Calculated properties

DFT-PBEsol gives Cl2 F1 Li3 (I4/mmm) a heat of formation of -2.16 eV atom⁻¹.